Calculations on K<sub>2</sub>NaTiOF<sub>5</sub> (I4mm, no. 107) with vdW-DF3-opt2 yield a theoretical largest gap near E<sub>F</sub> of 4.091 eV and a theoretical HOMO-LUMO gap of 4.091 eV.
Calculations on ordered Mg<sub>0.5</sub>Hg<sub>0.5</sub>Se (C2/c, no. 15) with r²SCAN (remark: doubtful) yield an electron band mass of 0.45 mₑ.
With r2SCAN+D3(BJ)-ATM, we obtain for Ga at the Cd position (next to 1 S and 3 Se) in MgCd<sub>5</sub>S<sub>2</sub>Se<sub>4</sub> (R3, no. 146) (site fraction 1/10) a substitution energy E<sub>sub</sub> of 1.28 eV.
With PBEsol, we obtain for a thin film exposing the (100) face of ZrPd<sub>2</sub>Zn<sub>2</sub> (thickness t ≈ 11 Å (ordered-cell indices), Pt substitution at the outermost Pd sites) a density of states N(E) averaged over approximately E<sub>F</sub> ± 0.2 eV of 0.694 states/eV per atom.
With HISS, we obtain for a (10-10)-oriented La<sub>6</sub>IrSn<sub>2</sub> surface (P-62m, no. 189) (thickness t = 22.0 Å) an electron work function of 2.49 eV.
With AM05, we obtain for P substituting for Si (site 8 of 8) in Si4CGe3 (Pmm2) (12.5% P) a density of states N(E) averaged over approximately E<sub>F</sub> ± 0.4 eV of 0.122 states/eV per atom.
Calculations on a neutral missing Pt atom (next to 4 Pd and 8 Pt) in Pt<sub>5</sub>PdAg<sub>2</sub> (C2/m, no. 12) (cell size N<sub>atoms</sub> = 32) with PBEsol yield a density of states N(E) averaged over approximately E<sub>F</sub> ± 0.4 eV of 1.149 states/eV per atom.
With HSE06, we obtain for a (110)-oriented Ti<sub>3</sub>Cu<sub>2</sub>Al<sub>4</sub> surface (C2/m, no. 12) (thickness t = 11.2 Å) a density of states N(E) averaged over approximately E<sub>F</sub> ± 0.2 eV of 0.460 states/eV per atom.
With optB88-vdW, we obtain for a thin film exposing the (100) face of VRhAs (slab thickness of about 12 Å) (remark: doubtful) an electron work function of 3.94 eV.
Calculations on N at the C position (site 2 of 2) in beta-Nb<sub>2</sub>C (P-31m, no. 162) (site fraction 1/9) with r2SCAN+SOC yield a density of states N(E) averaged over approximately E<sub>F</sub> ± 0.4 eV of 0.406 states/eV per atom.
With LDA, we obtain for a (110)-oriented Ca<sub>3</sub>Zn<sub>2</sub>Ga surface (P4/mmm, no. 123) (thickness t = 10.2 Å) an electron work function of 2.21 eV.
With PBEsol, we obtain for Y6CoCu5 (Immm) a ΔH<sub>f</sub> of -0.20 eV atom⁻¹.
With AM05, we obtain for neutral Zr on the Cu site in CsCuZrSe<sub>3</sub> (Cmcm, no. 63) (36-atom cell, μ<sub>i</sub> = μ<sub>i</sub>(pure element)) (remark: doubtful: it includes the strain energy of another functional's geometry) an E<sub>f</sub> of -0.71 eV.
With r²SCAN, we obtain for a (001)-oriented Pt<sub>2</sub>Ni<sub>5</sub> surface (C2/m, no. 12) (thickness t = 5.7 Å) a density of states N(E) averaged over approximately E<sub>F</sub> ± 0.2 eV of 0.959 states/eV per atom, a spin polarization near the Fermi level of -67.69 % and a maximum local spin moment of 1.109 μB.
With r2SCAN+rVV10, we obtain for Zn at the Si position in epsilon-FeSi (P2<sub>1</sub>3, no. 198) (site fraction 1/16) (remark: doubtful: the cells may be in different spin or electronic states, so their differences needn't come from the stated change) a substitution energy E<sub>sub</sub> of 1.17 eV.
Calculations on Sn at the Ge position in Ge<sub>2</sub>As<sub>2</sub>Te<sub>5</sub> (P-3m1, no. 164) (25% Sn doping) with r2SCAN+rVV10 yield a lattice constant a of 4.138 Å, a c of 17.02 Å, a doped-site bond distance d<sub>avg</sub>, averaged over the 6 nearest neighbours of 3.092 Å and a ΔV/V (per-atom volumes) of 2.423 %.
Calculations on a (100)-oriented ordered GaAs<sub>0.4</sub>Sb<sub>0.6</sub> surface (I-4m2, no. 119) (thickness t = 4.2 Å) with HSEsol yield a theoretical min. direct gap of 1.367 eV.
Calculations on neutral interstitial Si in SnSi<sub>6</sub> (C2/m, no. 12) (tin-rich, 42 atoms/cell) with SCAN (remark: doubtful: it includes the strain energy of another functional's geometry) yield an E<sub>f</sub> of 3.59 eV.
With PBEsol, we obtain for a (010)-oriented Ta<sub>2</sub>Nb<sub>7</sub> surface (C2/m, no. 12) (thickness t = 4.6 Å) a surface formation energy of 2.40 J/m².
Calculations on NbRhP (Pnma, no. 62) with optB86b-vdW yield a theoretical band gap E<sub>g</sub> of 0.00 eV. When it is measured, the band gap is 0 eV (C37 (Co2Si type), a metal, no gap).
Calculations on TiAuAl<sub>2</sub> (P4/mmm, no. 123) with PBEsol yield a theoretical band gap E<sub>g</sub> of 0.00 eV.
With optB86b-vdW, we obtain for CaZn4Ge3 (P4/mmm) a density of states N(E) averaged over approximately E<sub>F</sub> ± 0.4 eV of 0.209 states/eV per atom.
With HSE06, we obtain for a (110) film of Ir2CoZn (about 8 Å thick, with Fe for the outermost Co) a density of states N(E) averaged over approximately E<sub>F</sub> ± 0.2 eV of 0.421 states/eV per atom, a spin polarization near the Fermi level of -27.11 % and a maximum local spin moment of 3.423 μB.
Calculations on TiNb5Ni6 (Immm) with PET-OMat-S (machine-learned potential) yield a largest normal-mode wavenumber at the simulation cell's Brillouin-zone center of 294.9 cm-1.